Relaxed structures from a DFT study of interstitial C near the interface of SiO2 on the polar faces of 4H-SiC (model 3)

They can include metastable forms and reference structures, such as a clean host or a free molecule. Learned potentials proposed many of the starting structures, and made any amorphous part.

A periodic cell (C92H8O62Si119, charge +3, net moment 1 μB), relaxed in r2SCAN:
281
Lattice="11.0972 0 0 -0.4268 11.089 0 -0.2774 0.1456 26.3739" pbc="T T T"
C 8.028 0.791 0.645
C 4.126 4.498 0.587
C 3.279 7.484 0.562
C 0.033 0.064 0.704
C 5.029 1.529 0.674
C 1.966 2.173 0.716
C 10.132 3.014 0.704
C 7.135 3.765 0.654
C 1.165 5.213 0.715
C 6.306 6.707 0.732
C 0.333 8.172 0.744
C 5.503 9.649 0.651
C 9.297 5.966 0.761
C 8.49 8.981 0.771
C 2.416 10.424 0.803
Si 9.756 1.27 1.238
Si 3.724 2.761 1.209
Si 2.873 5.74 1.244
Si 6.739 2.033 1.277
Si 0.72 3.501 1.313
Si 8.842 4.244 1.288
Si 5.849 4.979 1.276
Si -0.103 6.447 1.313
Si 8.019 7.203 1.287
Si 5.011 7.944 1.267
Si 2.033 8.648 1.323
Si 10.209 9.455 1.307
Si 7.162 10.192 1.331
Si 4.196 10.889 1.252
Si 1.602 0.541 1.593
C 3.717 2.753 3.149
C 9.72 1.288 3.179
C 6.724 2.024 3.179
C 0.75 3.491 3.211
C 8.854 4.24 3.195
C 5.862 4.981 3.179
C 2.882 5.732 3.166
C -0.093 6.445 3.214
C 8.01 7.221 3.196
C 5.014 7.939 3.178
C 2.06 8.662 3.219
C 10.132 9.457 3.197
C 7.153 10.171 3.218
C 4.164 10.891 3.179
C 1.598 0.53 3.392
Si 9.734 7.695 3.734
Si 6.291 0.308 3.824
Si 8.428 2.519 3.813
Si 5.436 3.255 3.797
Si 2.463 4.001 3.808
Si 10.562 4.727 3.826
Si 7.579 5.48 3.807
Si 4.586 6.213 3.809
Si 6.721 8.44 3.812
Si 3.756 9.17 3.825
Si 0.76 9.843 3.821
Si 8.853 10.675 3.827
Si 3.335 1.039 3.859
Si 0.299 1.79 3.878
Si 1.603 6.952 3.856
C 0.008 8.51 5.224
C 6.282 0.305 5.727
C 8.426 2.533 5.722
C 5.444 3.255 5.706
C 2.471 3.979 5.721
C 10.579 4.727 5.733
C 7.619 5.512 5.717
C 4.611 6.21 5.716
C 9.857 7.807 5.726
C 6.739 8.446 5.721
C 3.757 9.169 5.735
C 8.825 10.692 5.745
C 3.296 1.008 5.758
C 0.305 1.775 5.769
C 1.672 6.897 5.767
C 0.665 9.773 5.789
Si 6.718 2.029 6.348
Si 5.882 4.985 6.346
Si 1.587 0.595 6.431
Si 9.689 1.327 6.388
Si 3.743 2.759 6.367
Si 0.775 3.504 6.386
Si 8.869 4.251 6.358
Si 2.942 5.672 6.387
Si -0.007 6.377 6.421
Si 7.971 7.225 6.389
Si 5.029 7.922 6.369
Si 2.135 8.593 6.438
Si 7.116 10.172 6.374
Si 4.167 10.891 6.385
Si 9.99 9.569 6.572
C 6.722 2.019 8.229
C 3.738 2.763 8.246
C 8.877 4.252 8.235
C 5.875 4.983 8.229
C 8.034 7.214 8.248
C 1.597 0.54 8.297
C 9.713 1.285 8.261
C 0.766 3.508 8.27
C 2.899 5.711 8.271
C -0.084 6.475 8.279
C 5.019 7.931 8.254
C 2.038 8.673 8.296
C 7.154 10.144 8.259
C 4.162 10.888 8.261
C 10.135 9.431 8.367
Si 7.161 3.75 8.844
Si 8.003 0.788 8.879
Si 5.009 1.533 8.883
Si 2.05 2.285 8.932
Si 10.148 3.009 8.89
Si 4.167 4.477 8.902
Si 1.2 5.226 8.931
Si 9.304 5.972 8.897
Si 6.31 6.705 8.877
Si 3.323 7.423 8.939
Si 5.441 9.656 8.899
Si 2.467 10.402 8.932
Si 10.985 0.088 8.979
Si 0.341 8.188 8.972
Si 8.416 8.92 8.968
C 8.002 0.769 10.745
C 7.164 3.754 10.701
C 6.323 6.715 10.749
C 4.995 1.533 10.76
C 2.046 2.287 10.83
C 10.148 2.994 10.761
C 4.151 4.486 10.787
C 1.178 5.242 10.818
C 9.32 5.987 10.773
C 3.3 7.433 10.835
C 5.441 9.649 10.775
C 2.453 10.407 10.815
C -0.116 0.071 10.864
C 0.337 8.211 10.873
C 8.45 8.906 10.856
Si 6.72 2.025 11.303
Si 8.876 4.248 11.329
Si 5.877 4.985 11.325
Si 0.738 3.516 11.432
Si 5.024 7.92 11.41
Si 7.146 10.143 11.416
Si 4.171 10.894 11.411
Si 1.609 0.564 11.467
Si 9.659 1.3 11.457
Si 3.764 2.779 11.489
Si 2.876 5.701 11.496
Si -0.085 6.478 11.489
Si 8.022 7.157 11.466
Si 2.053 8.7 11.514
Si 10.148 9.44 11.547
C 6.717 2 13.107
C 8.906 4.255 13.143
C 5.861 4.991 13.135
C 1.608 0.594 13.336
C 0.71 3.522 13.301
C 5.03 7.881 13.274
C 7.139 10.111 13.279
C 4.191 10.886 13.284
C 9.612 1.303 13.37
C 2.867 5.678 13.441
C -0.059 6.49 13.399
C 8.032 7.11 13.382
C 2.083 8.728 13.432
C 3.795 2.784 13.457
C 10.157 9.464 13.493
Si 6.319 0.338 13.8
Si 3.36 1.029 13.945
Si 0.238 1.804 13.872
Si 8.276 2.665 13.891
Si 5.647 3.308 13.915
Si 10.509 4.763 13.916
Si 7.534 5.27 13.913
Si 4.632 6.143 13.891
Si 6.736 8.355 13.876
Si 9.717 7.688 14.048
Si 3.855 9.167 13.987
Si 8.773 10.665 14.031
Si 2.387 3.92 14.068
Si 1.657 7.006 14.06
Si 0.81 10.001 14.096
C 7.159 3.739 15.13
O 6.449 0.563 15.406
O 0.088 1.879 15.476
O 10.178 4.813 15.528
O 4.856 5.933 15.49
H 9.703 7.656 15.527
O 6.695 8.245 15.493
O 3.428 0.845 15.557
O 4.228 9.154 15.605
O 2.05 3.639 15.685
O 1.801 7.223 15.678
O 1.018 10.252 15.728
O 8.451 10.674 15.652
H 7.162 3.733 16.216
Si 5.539 8.745 16.526
Si 7.105 11.107 16.485
Si 2.406 0.171 16.625
Si 1.014 2.656 16.553
Si 10.493 4.889 17.122
Si 4.696 6.036 17.098
Si 1.861 6.763 17.241
O 6.292 9.952 17.298
O 1.71 1.452 17.354
O 7.911 1.215 17.471
O 0.008 3.447 17.533
O 3.156 5.848 17.483
O 0.559 5.908 17.453
O 5.181 7.531 17.522
O 5.508 4.858 17.811
O 2.734 10.525 17.826
O 9.303 5.492 18.036
O 1.835 7.851 18.428
Si 7.604 1.675 18.972
O 7.034 3.182 19.017
Si 5.72 4.099 19.225
O 10.506 7.646 19.42
Si 2.585 10.527 19.446
Si 9.618 6.272 19.456
O 4.461 3.17 19.638
O 6.545 0.672 19.696
Si 0.903 8.221 19.72
O 9.005 1.628 19.781
O 1.155 9.829 19.841
O 3.836 9.61 19.931
O 8.174 6.679 20.029
O 3.071 0.932 20.077
O 5.976 5.215 20.363
O 10.421 5.17 20.354
O 5.875 7.87 20.514
Si 3.856 2.172 20.773
Si 6.765 6.554 20.796
Si 4.779 8.931 21.052
O 1.352 7.615 21.168
Si 6.29 0.592 21.308
Si 9.057 1.704 21.385
O 5.045 1.545 21.683
O 2.929 3.031 21.777
Si 10.356 4.495 21.818
O 5.583 10.154 21.774
O 9.399 3.199 21.852
O 10.151 0.68 21.988
O 7.624 1.212 21.996
O 2.8 5.688 22.092
O 3.814 8.124 22.065
Si 2.468 7.264 22.279
O 0.691 4.132 22.449
O 7.103 6.403 22.383
Si 2.291 4.244 22.614
O 9.658 5.576 22.78
O 8.738 9.64 23.224
Si 8.266 6.008 23.417
Si 9.506 11.057 23.403
O 2.013 7.576 23.856
O -0.118 11.001 24.088
O 2.694 4.195 24.213
O 8.672 7.284 24.317
Si 8.055 8.742 24.378
O 9.057 0.817 24.466
O 7.777 4.933 24.503
O 6.449 8.622 24.508
O 7.174 2.439 24.645
O 5.279 4.112 24.598
O 3.947 9.124 24.681
O 5.958 11.117 24.651
O 4.108 6.407 24.753
Si 3.179 7.723 25.008
Si 7.606 0.994 25.149
Si 3.921 4.821 25.074
Si 6.768 3.884 25.16
Si 5.382 9.683 25.152
Si 0.812 0.403 25.517
O 1.383 1.974 25.694
O 8.533 9.452 25.759
O 1.766 10.599 25.776
H 4.76 1.659 25.948
H 9.886 3.189 25.978
H 0.846 5.341 25.988
H 9.045 6.123 26.044
H 6.042 6.85 26.01
H 0.066 8.314 26.018

A periodic cell (C92H8O62Si119, charge +3, net moment 1 μB), relaxed in r2SCAN:
281
Lattice="11.0972 0 0 -0.4268 11.089 0 -0.2774 0.1456 26.3739" pbc="T T T"
C 4.128 4.494 0.578
C 3.279 7.486 0.56
C 0.036 0.052 0.721
C 8.03 0.785 0.65
C 5.031 1.527 0.673
C 1.968 2.161 0.714
C 10.13 3.003 0.704
C 7.132 3.76 0.653
C 1.167 5.198 0.687
C 9.286 5.954 0.743
C 6.307 6.705 0.734
C 0.334 8.172 0.743
C 5.507 9.646 0.655
C 8.504 8.976 0.783
C 2.422 10.427 0.8
Si 9.758 1.258 1.248
Si 3.724 2.758 1.206
Si 2.873 5.735 1.214
Si 6.739 2.027 1.278
Si 0.717 3.49 1.308
Si 8.838 4.234 1.285
Si 5.848 4.978 1.273
Si -0.11 6.435 1.263
Si 8.022 7.198 1.291
Si 5.013 7.943 1.268
Si 2.031 8.655 1.323
Si 7.169 10.184 1.338
Si 4.201 10.888 1.256
Si 10.218 9.447 1.354
Si 1.602 0.53 1.612
C 3.717 2.758 3.145
C 2.882 5.721 3.146
C 9.727 1.273 3.184
C 6.722 2.019 3.18
C 0.747 3.482 3.206
C 8.848 4.226 3.193
C 5.854 4.98 3.178
C -0.106 6.411 3.16
C 8.017 7.205 3.198
C 5.018 7.938 3.181
C 2.06 8.672 3.22
C 10.164 9.436 3.244
C 7.162 10.16 3.222
C 4.169 10.891 3.18
C 1.609 0.52 3.4
Si 1.603 6.952 3.729
Si 9.739 7.699 3.738
Si 6.299 0.298 3.826
Si 8.43 2.5 3.813
Si 5.434 3.253 3.796
Si 2.455 3.995 3.796
Si 10.554 4.708 3.813
Si 7.573 5.467 3.802
Si 4.578 6.217 3.8
Si 6.732 8.429 3.818
Si 3.759 9.173 3.825
Si 8.869 10.654 3.84
Si 3.338 1.044 3.863
Si 0.31 1.775 3.887
Si 0.756 9.838 3.942
C 0.239 7.769 5.212
C 6.305 0.289 5.727
C 8.427 2.498 5.72
C 5.443 3.264 5.704
C 2.441 4.013 5.714
C 10.551 4.688 5.733
C 7.583 5.475 5.713
C 4.543 6.233 5.713
C 1.455 7.011 5.723
C 9.898 7.675 5.727
C 6.765 8.415 5.726
C 3.762 9.18 5.736
C 8.867 10.649 5.746
C 3.337 1.065 5.758
C 0.317 1.787 5.775
C 0.787 9.967 5.83
Si 6.717 2.017 6.347
Si 5.847 4.985 6.346
Si 1.631 0.61 6.422
Si 9.71 1.293 6.385
Si 3.75 2.786 6.368
Si 0.757 3.485 6.391
Si 8.834 4.209 6.359
Si 2.885 5.684 6.399
Si 7.982 7.161 6.392
Si 5.026 7.936 6.372
Si 7.158 10.151 6.372
Si 4.182 10.915 6.382
Si -0.15 6.26 6.549
Si 2.091 8.782 6.45
Si 10.167 9.529 6.451
C 6.718 2.019 8.226
C 3.732 2.782 8.247
C 8.867 4.245 8.237
C 5.861 4.992 8.227
C 8.032 7.204 8.248
C 1.609 0.568 8.307
C 9.715 1.28 8.257
C 0.759 3.514 8.277
C 2.867 5.735 8.264
C -0.094 6.461 8.343
C 5.014 7.937 8.254
C 2.038 8.676 8.304
C 10.148 9.419 8.307
C 7.159 10.14 8.254
C 4.163 10.896 8.26
Si 7.148 3.748 8.845
Si 8.005 0.784 8.873
Si 5.004 1.542 8.882
Si 2.046 2.29 8.943
Si 10.143 2.999 8.893
Si 4.157 4.49 8.899
Si 9.277 5.961 8.928
Si 6.304 6.714 8.879
Si 3.317 7.443 8.94
Si 8.439 8.924 8.939
Si 5.446 9.663 8.895
Si 2.464 10.422 8.938
Si 10.993 0.075 8.953
Si 1.191 5.216 8.962
Si 0.334 8.207 8.976
C 7.999 0.771 10.74
C 7.156 3.757 10.701
C 6.319 6.719 10.749
C 4.989 1.539 10.759
C 2.043 2.295 10.839
C 10.144 2.994 10.764
C 4.141 4.497 10.784
C 1.176 5.241 10.836
C 9.311 5.983 10.79
C 3.296 7.436 10.836
C 8.454 8.906 10.84
C 5.439 9.653 10.772
C 2.452 10.41 10.818
C 10.98 0.067 10.85
C 0.334 8.212 10.876
Si 6.716 2.025 11.301
Si 8.87 4.243 11.337
Si 5.871 4.99 11.324
Si 0.734 3.515 11.444
Si 5.021 7.924 11.411
Si 7.148 10.142 11.407
Si 4.169 10.897 11.41
Si 1.603 0.566 11.463
Si 9.658 1.295 11.451
Si 3.758 2.785 11.491
Si 2.873 5.707 11.506
Si -0.09 6.481 11.498
Si 8.017 7.164 11.466
Si 2.05 8.703 11.516
Si 10.144 9.442 11.543
C 6.713 2.002 13.105
C 8.902 4.255 13.148
C 5.856 4.992 13.133
C 1.603 0.595 13.335
C 0.704 3.523 13.31
C 5.026 7.885 13.275
C 7.138 10.112 13.273
C 4.188 10.889 13.283
C 9.609 1.302 13.366
C 2.865 5.681 13.448
C -0.063 6.492 13.404
C 8.026 7.114 13.382
C 2.08 8.729 13.435
C 3.792 2.788 13.458
C 10.153 9.465 13.491
Si 6.318 0.339 13.796
Si 3.357 1.031 13.942
Si 0.234 1.803 13.873
Si 8.272 2.663 13.892
Si 5.643 3.308 13.914
Si 10.505 4.764 13.92
Si 7.529 5.271 13.912
Si 4.63 6.146 13.893
Si 6.732 8.359 13.875
Si 9.712 7.692 14.049
Si 3.852 9.17 13.988
Si 8.77 10.666 14.028
Si 2.383 3.921 14.073
Si 1.653 7.008 14.064
Si 0.805 10.002 14.095
C 7.153 3.738 15.13
O 6.448 0.563 15.402
O 0.083 1.875 15.478
O 10.176 4.817 15.532
O 4.86 5.937 15.491
H 9.697 7.661 15.528
O 6.692 8.253 15.492
O 3.422 0.848 15.555
O 4.224 9.156 15.606
O 8.448 10.675 15.649
O 2.045 3.638 15.69
O 1.794 7.223 15.683
O 1.015 10.252 15.727
H 7.154 3.733 16.216
Si 5.537 8.75 16.526
Si 7.104 11.109 16.483
Si 2.403 0.171 16.624
Si 1.008 2.653 16.555
Si 10.492 4.888 17.126
Si 4.7 6.04 17.099
Si 1.862 6.761 17.245
O 6.289 9.957 17.298
O 1.706 1.45 17.355
O 7.91 1.217 17.469
O -0.001 3.442 17.535
O 3.16 5.85 17.484
O 0.565 5.898 17.463
O 5.182 7.535 17.523
O 5.514 4.862 17.812
O 2.734 10.525 17.823
O 9.302 5.496 18.036
O 1.835 7.85 18.43
Si 7.606 1.674 18.972
O 7.04 3.183 19.02
Si 5.726 4.1 19.224
O 10.505 7.649 19.42
Si 2.586 10.528 19.442
Si 9.618 6.276 19.456
O 4.466 3.17 19.634
O 6.545 0.674 19.696
Si 0.903 8.223 19.72
O 9.008 1.619 19.781
O 1.156 9.832 19.839
O 3.836 9.61 19.929
O 8.175 6.682 20.032
O 3.075 0.933 20.074
O 5.978 5.215 20.364
O 10.422 5.172 20.352
O 5.875 7.87 20.513
Si 3.859 2.173 20.769
Si 6.766 6.556 20.796
Si 4.779 8.932 21.05
O 1.349 7.618 21.169
Si 6.291 0.592 21.308
Si 9.06 1.698 21.385
O 5.047 1.547 21.682
O 2.931 3.034 21.77
O 9.402 3.195 21.846
Si 10.356 4.493 21.814
O 5.582 10.154 21.774
O 10.153 0.676 21.994
O 7.626 1.21 21.997
O 2.799 5.691 22.09
O 3.814 8.125 22.064
Si 2.467 7.267 22.277
O 0.691 4.131 22.446
O 7.102 6.405 22.384
Si 2.291 4.245 22.607
O 9.656 5.572 22.777
O 8.736 9.637 23.233
Si 8.265 6.006 23.414
Si 9.506 11.053 23.409
O 2.014 7.578 23.855
O -0.12 10.991 24.097
O 2.695 4.193 24.207
O 8.675 7.278 24.318
Si 8.061 8.738 24.391
O 9.062 0.816 24.472
O 7.777 4.927 24.498
O 6.454 8.616 24.52
O 7.174 2.433 24.649
O 5.281 4.11 24.59
O 3.952 9.124 24.68
O 5.964 11.112 24.653
O 4.109 6.406 24.751
Si 3.182 7.725 25.004
Si 3.923 4.819 25.064
Si 7.61 0.989 25.155
Si 6.768 3.879 25.158
Si 5.387 9.68 25.156
Si 0.803 0.39 25.529
O 1.385 1.962 25.7
O 8.545 9.442 25.77
O 1.773 10.604 25.778
H 4.762 1.655 25.947
H 9.882 3.173 25.978
H 0.857 5.307 25.961
H 9.007 6.105 26.026
H 6.045 6.851 26.012
H 0.06 8.345 26.017

A periodic cell (C92H8O62Si119, charge +2), relaxed in r2SCAN:
281
Lattice="11.0972 0 0 -0.4268 11.089 0 -0.2774 0.1456 26.3739" pbc="T T T"
C 8.04 0.784 0.647
C 4.136 4.49 0.573
C 3.283 7.479 0.561
C 5.517 9.642 0.645
C 0.045 0.05 0.723
C 5.04 1.525 0.662
C 1.967 2.18 0.723
C 10.136 3.007 0.703
C 7.143 3.758 0.651
C 1.162 5.214 0.709
C 6.323 6.7 0.725
C 9.3 5.958 0.76
C 0.339 8.169 0.76
C 8.514 8.978 0.792
C 2.423 10.409 0.816
Si 9.777 1.258 1.24
Si 3.725 2.749 1.192
Si 2.878 5.729 1.214
Si 5.025 7.933 1.249
Si 4.201 10.885 1.23
Si 6.748 2.023 1.273
Si 0.732 3.493 1.299
Si 8.853 4.236 1.288
Si 5.859 4.973 1.266
Si -0.103 6.448 1.314
Si 8.036 7.198 1.304
Si 2.037 8.652 1.329
Si 7.179 10.182 1.334
Si 10.232 9.444 1.365
Si 1.63 0.543 1.586
C 3.731 2.753 3.136
C 2.898 5.712 3.137
C 9.735 1.272 3.18
C 6.734 2.017 3.176
C 0.751 3.493 3.205
C 8.86 4.231 3.194
C 5.868 4.973 3.168
C -0.1 6.449 3.208
C 8.026 7.209 3.202
C 5.029 7.928 3.156
C 2.049 8.658 3.243
C 7.171 10.159 3.218
C 4.18 10.894 3.156
C 10.178 9.421 3.257
C 1.62 0.543 3.385
Si 6.31 0.297 3.816
Si 3.352 1.044 3.846
Si 8.444 2.505 3.809
Si 5.444 3.249 3.788
Si 2.465 3.985 3.789
Si 10.567 4.729 3.828
Si 7.583 5.469 3.806
Si 4.594 6.205 3.788
Si 1.61 6.905 3.782
Si 9.731 7.69 3.84
Si 6.74 8.427 3.81
Si 3.783 9.172 3.769
Si 8.882 10.651 3.844
Si 0.312 1.791 3.878
Si 0.76 9.893 3.891
C 6.303 0.291 5.726
C 3.334 1.036 5.749
C 8.441 2.508 5.72
C 5.447 3.249 5.701
C 2.468 3.979 5.707
C 10.576 4.738 5.739
C 7.584 5.471 5.715
C 4.595 6.208 5.704
C 1.61 6.887 5.687
C 9.729 7.69 5.747
C 6.743 8.422 5.717
C 3.806 9.177 5.676
C 0.324 1.781 5.771
C 0.777 9.886 5.802
C 8.877 10.643 5.751
Si 2.097 8.619 6.051
Si 6.729 2.02 6.33
Si 3.75 2.763 6.345
Si 8.866 4.238 6.338
Si 5.877 4.973 6.327
Si 2.906 5.684 6.331
Si 8.018 7.191 6.345
Si 5.053 7.918 6.327
Si 1.62 0.559 6.378
Si 9.714 1.283 6.37
Si 0.759 3.513 6.365
Si -0.1 6.463 6.363
Si 10.139 9.404 6.389
Si 7.158 10.146 6.351
Si 4.175 10.899 6.353
C 2.397 8.331 7.894
C 6.719 2.017 8.221
C 3.732 2.753 8.239
C 8.87 4.248 8.229
C 5.87 4.976 8.225
C 2.894 5.657 8.243
C 8.032 7.202 8.242
C 5.078 7.921 8.237
C 7.125 10.151 8.249
C 1.565 0.62 8.289
C 9.702 1.291 8.254
C 0.748 3.544 8.265
C -0.085 6.5 8.28
C 10.074 9.453 8.297
C 4.137 10.882 8.259
C 1.656 9.027 8.646
Si 7.159 3.747 8.835
Si 7.998 0.788 8.867
Si 5.017 1.543 8.873
Si 2.023 2.342 8.926
Si 10.137 3.011 8.879
Si 4.178 4.441 8.89
Si 1.175 5.25 8.931
Si 9.291 5.963 8.886
Si 6.356 6.686 8.872
Si 8.38 8.928 8.927
Si 5.434 9.659 8.9
Si 10.954 0.087 8.95
Si 3.517 7.237 8.951
Si 2.463 10.678 9.043
Si 0.046 8.177 9.089
C 7.993 0.773 10.74
C 7.154 3.756 10.698
C 6.315 6.715 10.748
C 4.989 1.539 10.758
C 2.033 2.304 10.834
C 10.14 2.998 10.759
C 4.142 4.489 10.781
C 1.167 5.253 10.826
C 9.31 5.985 10.774
C 3.296 7.434 10.808
C 8.436 8.912 10.843
C 5.429 9.655 10.779
C 10.971 0.071 10.859
C 0.287 8.207 10.939
C 2.452 10.45 10.874
Si 6.717 2.028 11.3
Si 8.867 4.246 11.326
Si 5.872 4.984 11.322
Si 0.723 3.524 11.435
Si 5.029 7.925 11.412
Si 7.142 10.149 11.412
Si 4.188 10.909 11.437
Si 1.575 0.594 11.489
Si 9.65 1.305 11.451
Si 3.754 2.784 11.489
Si 2.864 5.693 11.497
Si -0.108 6.457 11.522
Si 8.015 7.162 11.461
Si 2.038 8.706 11.508
Si 10.11 9.462 11.574
C 6.704 2.007 13.106
C 8.892 4.262 13.142
C 5.848 4.995 13.132
C 0.695 3.529 13.308
C 5.017 7.888 13.273
C 7.128 10.12 13.28
C 4.186 10.896 13.3
C 1.591 0.607 13.353
C 9.6 1.31 13.372
C 2.858 5.686 13.438
C -0.074 6.488 13.425
C 8.018 7.119 13.38
C 2.074 8.732 13.423
C 3.783 2.792 13.456
C 10.139 9.473 13.512
Si 6.318 0.347 13.804
Si 3.353 1.039 13.947
Si 0.221 1.812 13.88
Si 8.269 2.665 13.883
Si 5.639 3.311 13.909
Si 10.493 4.757 13.922
Si 7.525 5.272 13.903
Si 4.626 6.144 13.885
Si 6.729 8.361 13.87
Si 3.848 9.171 13.984
Si 8.761 10.675 14.035
Si 2.377 3.922 14.062
Si 1.65 7.006 14.057
Si 9.7 7.69 14.054
Si 0.798 10.006 14.094
C 7.15 3.739 15.125
O 6.441 0.572 15.411
O 0.071 1.891 15.486
O 10.156 4.795 15.535
O 4.844 5.939 15.487
H 9.681 7.659 15.534
O 6.682 8.253 15.489
O 3.42 0.856 15.561
O 4.214 9.157 15.605
O 2.046 3.641 15.684
O 1.817 7.238 15.674
O 1.019 10.25 15.727
O 8.439 10.68 15.658
H 7.155 3.734 16.21
Si 5.527 8.749 16.522
Si 7.094 11.112 16.489
Si 2.402 0.173 16.623
Si 1.011 2.661 16.555
Si 10.488 4.891 17.122
Si 4.689 6.037 17.093
Si 1.86 6.769 17.234
O 6.277 9.956 17.298
O 1.7 1.451 17.354
O 0.546 5.928 17.424
O 7.905 1.216 17.477
O 0.021 3.46 17.546
O 3.149 5.845 17.483
O 5.17 7.534 17.519
O 5.505 4.862 17.808
O 2.732 10.527 17.822
O 9.303 5.492 18.042
O 1.835 7.849 18.428
Si 7.604 1.679 18.979
O 7.041 3.19 19.017
Si 5.723 4.103 19.222
O 10.509 7.645 19.421
Si 2.59 10.526 19.442
Si 9.623 6.27 19.464
O 4.468 3.168 19.631
O 6.538 0.682 19.698
Si 0.907 8.22 19.723
O 9.005 1.622 19.785
O 1.16 9.829 19.838
O 3.842 9.608 19.922
O 8.18 6.676 20.038
O 3.077 0.932 20.069
O 10.434 5.166 20.349
O 5.975 5.221 20.357
O 5.886 7.874 20.515
Si 3.857 2.174 20.769
Si 6.769 6.555 20.805
Si 4.783 8.932 21.05
O 1.355 7.616 21.168
Si 6.288 0.598 21.313
Si 9.062 1.696 21.392
O 5.04 1.548 21.684
O 2.923 3.038 21.758
O 9.411 3.194 21.844
Si 10.363 4.493 21.817
O 5.583 10.158 21.768
O 10.147 0.666 21.99
O 7.621 1.222 21.993
O 2.8 5.69 22.084
O 3.817 8.122 22.053
Si 2.47 7.265 22.285
O 7.101 6.392 22.388
O 0.696 4.135 22.451
Si 2.297 4.246 22.615
O 9.657 5.582 22.76
O 8.748 9.633 23.234
Si 8.271 6.002 23.421
Si 9.516 11.05 23.418
O 2.015 7.583 23.852
O -0.112 10.998 24.091
O 2.714 4.186 24.201
O 8.68 7.276 24.315
Si 8.07 8.738 24.398
O 9.057 0.821 24.458
O 7.802 4.908 24.492
O 6.462 8.613 24.504
O 7.162 2.426 24.644
O 5.3 4.133 24.581
O 5.972 11.105 24.643
O 4.1 6.408 24.742
O 3.964 9.116 24.669
Si 3.179 7.729 25.015
Si 3.935 4.822 25.071
Si 7.612 0.986 25.158
Si 6.778 3.876 25.163
Si 5.396 9.674 25.154
Si 0.832 0.386 25.529
O 1.372 1.96 25.681
O 8.549 9.442 25.772
O 1.753 10.54 25.77
H 4.776 1.662 25.936
H 9.889 3.176 25.978
H 0.831 5.344 25.983
H 9.046 6.115 26.044
H 6.071 6.841 26.003
H 0.064 8.332 26.035
